Calculated properties

[r2SCAN+rVV10] Ga4NP2Sb (P3m1), +1% uniaxial strain along [1-100]: mean density of states in a window of roughly ±0.2 eV centred on EF = 0.093 states/eV per atom
[r²SCAN] hafnium niobium oxide HfNb2O7 (Pa-3, No. 205), 6 GPa: ⟨ε∞⟩ = 3.745, long-wavelength refractive index n∞ averaged over polarisation directions = 1.935, birefringence Δn (ne − no) = 0.000